{"compound": "Na3Ca2BiO6", "space_group": "Fddd", "system": "at 600 K", "method": "DFT (r2SCAN)", "κ_L along a in a single 100 nm grain [W/(m·K)]": 1.7, "intragrain lattice thermal conductivity along b for a grain size of 100 nm [W/(m·K)]": 1.6, "lattice thermal conductivity along the c axis within a single 100 nm grain [W/(m·K)]": 1.5}
{"compound": "Rh2O3(III)-type indium oxide", "system": "at 300 K", "method": "DFT (r2SCAN)", "κ_L along a in a single 100 nm grain [W/(m·K)]": 6.0, "intragrain lattice thermal conductivity along b for a grain size of 100 nm [W/(m·K)]": 5.4, "lattice thermal conductivity along the c axis within a single 100 nm grain [W/(m·K)]": 4.6}
{"compound": "black dioptase (CuSiO3)", "space_group": "R-3", "system": "at 300 K", "method": "DFT (r2SCAN)", "κ_L along a in a single 100 nm grain [W/(m·K)]": 4.1, "intragrain lattice thermal conductivity along b for a grain size of 100 nm [W/(m·K)]": 4.1, "lattice thermal conductivity along the c axis within a single 100 nm grain [W/(m·K)]": 4.6}
{"compound": "KGdP4O12", "space_group": "C2/c", "system": "at 300 K", "method": "DFT (r2SCAN)", "κ_L along a in a single 100 nm grain [W/(m·K)]": 1.2, "intragrain lattice thermal conductivity along b for a grain size of 100 nm [W/(m·K)]": 1.0, "lattice thermal conductivity along the c axis within a single 100 nm grain [W/(m·K)]": 1.0}
{"compound": "yttrium tin telluride (Y4SnTe4)", "space_group": "C2/m", "system": "at 300 K", "method": "r2SCAN+rVV10", "remark": "metallic, and in good metals electrons carry most of the heat; the lattice part leaves out scattering by electrons, so may be too high", "κ_L along a in a single 100 nm grain [W/(m·K)]": 2.1, "intragrain lattice thermal conductivity along b for a grain size of 100 nm [W/(m·K)]": 3.9, "lattice thermal conductivity along the c axis within a single 100 nm grain [W/(m·K)]": 2.3}
{"compound": "ZrTeS2", "space_group": "P21/m", "system": "at 300 K", "method": "r2SCAN+rVV10", "κ_L along a in a single 100 nm grain [W/(m·K)]": 5.1, "intragrain lattice thermal conductivity along b for a grain size of 100 nm [W/(m·K)]": 6.3, "lattice thermal conductivity along the c axis within a single 100 nm grain [W/(m·K)]": 0.64}
{"compound": "PtGeS4", "space_group": "C2/m", "system": "at 600 K", "method": "r2SCAN+rVV10", "κ_L along a in a single 100 nm grain [W/(m·K)]": 0.97, "intragrain lattice thermal conductivity along b for a grain size of 100 nm [W/(m·K)]": 10, "lattice thermal conductivity along the c axis within a single 100 nm grain [W/(m·K)]": 9.3}
{"compound": "MgGeF6 (magnesium hexafluorogermanate)", "space_group": "R-3", "system": "at 600 K", "method": "DFT (r2SCAN)", "κ_L along a in a single 100 nm grain [W/(m·K)]": 3.0, "intragrain lattice thermal conductivity along b for a grain size of 100 nm [W/(m·K)]": 3.0, "lattice thermal conductivity along the c axis within a single 100 nm grain [W/(m·K)]": 3.7}